DFT results

According to ωB97X-D3(BJ), a reaction intermediate of Ni(CH2CHCH2)2 + AlH3 → NiH(CH2CHCH2) + AlH2(CH2CHCH2) (ligand exchange, gas phase) (singlet, with both the reactant and the product bonds) has an entropy at 298 K and 1 bar relative to the separated reactants of -142.5 J/(mol K), a Ni-Al distance (additional bond between the two reactants) of 2.57 Å, a Ni-Al Mayer bond order (additional bond between the two reactants) of 0.26 and a total Hirshfeld charge on the first reactant's atoms of 0.15 e.
At the ωB97X-D3(BJ) level, the initial complex formed by AlH(CH3)2 and SiH2Cl2 en route to Al(SiHCl2)(CH3)2 and H2 via gas-phase silylation (spin multiplicity 1) shows an entropy at 298 K and 1 bar relative to the separated reactants of -152.2 J/(mol K), a Al-Cl distance (additional bond between the two reactants) of 2.50 Å, a Al-Cl Mayer bond order (additional bond between the two reactants) of 0.34, a H-Si distance (additional bond between the two reactants) of 2.32 Å, a H-Si Mayer bond order (additional bond between the two reactants) of 0.16 and a total Hirshfeld charge on the first reactant's atoms of -0.13 e.
At the ωB97X-D3(BJ) level, the reactant complex of the gas-phase reaction HfCpCl3 + SiCl(OSiH3)3 → HfCl4 + Si(OSiH3)3(cyclo[CHCHCHCHCH]) (singlet; second reactant: a molecular model of a chloride; surface modeled: silica) shows an entropy at 298 K and 1 bar relative to the separated reactants of -214.8 J/(mol K) and a total Hirshfeld charge on the first reactant's atoms of 0.05 e.
At the ωB97X-D3(BJ) level, the product complex of the gas-phase reaction Si(OCH3)3(CH2CH2CH3) + Si(OH)2(OSiH3)2 → Si(OCH3)2(CH2CH2CH3)(OSi(OH)(OSiH3)2) + CH3OH (singlet; second reactant: a molecular model of a geminal silanol; surface modeled: silica) shows an entropy at 298 K and 1 bar relative to the separated reactants of -209.5 J/(mol K) and a total Hirshfeld charge on the first reactant's atoms of 0.18 e.